r2SCAN+rVV10 fit to orders, mean field predicts that tetragonal Li$_{3}$FeSe$_{2}$I$_{2}$ in P$\bar{4}$m2, #115 (transition: Néel) has a mean-field Néel temperature by the fit to orders of 1400 K.
r2SCAN fit to orders, mean field gives tetragonal ZnCoGeS$_{4}$ in I$\bar{4}$2m, #121 (transition: Néel) a mean-field Néel temperature by the fit to orders of 423 K.
r2SCAN fit to orders gives orthorhombic MnAs$_{8}$Te in Cmc2$_{1}$, #36 (transition: Néel) a mean-field Néel temperature by the fit to orders of 1097 K, a Curie-Weiss temperature by the fit to orders of -2129 K, a magnon bandwidth by the fit to orders of 143 meV and a magnon speed by the fit to orders of 47.9 km/s.
r2SCAN+U fit to orders, mean field gives LiNiFeCl6 in Pnn2 (transition: Néel) a mean-field Néel temperature by the fit to orders of 211 K.
Experiment gives RbNiF3 (6H, P63/mmc) a Curie-Weiss temperature of -130 K. r2SCAN+U fit to orders gives hexagonal RbNiF$_{3}$ in P6$_{3}$/mmc, #194 (transition: Néel) a mean-field Néel temperature by the fit to orders of 136 K, a Curie-Weiss temperature by the fit to orders of -116 K, a magnon bandwidth by the fit to orders of 38 meV and a magnon speed by the fit to orders of 11.6 km/s.
r2SCAN fit to orders, mean field predicts that BaMnSbAs in Imm2 (transition: Néel) has a mean-field Néel temperature by the fit to orders of 1117 K.
r2SCAN fit to orders predicts that monoclinic Sr$_{2}$ScOsO$_{6}$ in P2$_{1}$/c, #14 (transition: Néel) has a mean-field Néel temperature by the fit to orders of 168 K, a Curie-Weiss temperature by the fit to orders of -492 K and a magnon bandwidth by the fit to orders of 57 meV.
r2SCAN+U+rVV10 fit to orders, mean field predicts that monoclinic NiPdCl$_{4}$ in P2$_{1}$/m, #11 (transition: Néel) has a mean-field Néel temperature by the fit to orders of 263 K.
r2SCAN fit to orders, mean field predicts that ZrCuSiAs-type LaMnAsO in P4/nmm, #129 (transition: Néel) has a mean-field Néel temperature by the fit to orders of 1416 K.
r2SCAN+U fit to orders, mean field gives CrO in C2/m (transition: Néel) a mean-field Néel temperature by the fit to orders of 589 K.
r2SCAN+U+rVV10 fit to orders, mean field gives alpha-Fe$_{2}$O$_{3}$ in R$\bar{3}$c, #167 (transition: Néel) a mean-field Néel temperature by the fit to orders of 1043 K.
r2SCAN+U fit to orders predicts that monoclinic Li$_{2}$Fe$_{3}$RuO$_{8}$ in Cc, #9 (transition: Néel) has a mean-field Néel temperature by the fit to orders of 376 K and a Curie-Weiss temperature by the fit to orders of -595 K.